DFT results

transition-state theory on rev-vdW-DF2//r2SCAN+rVV10 (no better than guessing on published processes) predicts that the initial uptake of bis(ethylbenzene)molybdenum after the inhibitor (dimethylamino)trimethylsilane (100 Pa; a layer with a one-molecule gap in each cell wherever it stays) on uncovered W(110) vs. NH2/NH-terminated amorphous Si3N4 (4.3 and 4.3 per nm² respectively) (under 10 Pa of precursor) (remark: this method missed its lab check on sticking probabilities; first steps on ideal surfaces, not a film's selectivity; one patch of a glass that a learned potential made; the slab has a lower form; this approach missed its lab check on selectivity; uptake on Si3N4 is rough; uptake on W(110) may be too high) has an orders of magnitude by which uptake on W(110) is faster than on Si3N4 at 150 °C of 19.3, an orders of magnitude by which uptake on W(110) is faster than on Si3N4 at 250 °C of 16.9 and an orders of magnitude by which uptake on W(110) is faster than on Si3N4 at 350 °C of 15.3.